Calculated properties

Within r2SCAN+rVV10, AgRh3Ni3Pt2 [Cm] (remark: doubtful: it includes the strain energy of another functional's geometry) is found to have an excess enthalpy over a mechanical mixture of Fmm2 AgRh₃Pt₅ and Fmm2 AgRh₃Ni₅ of -30.11 meV atom⁻¹.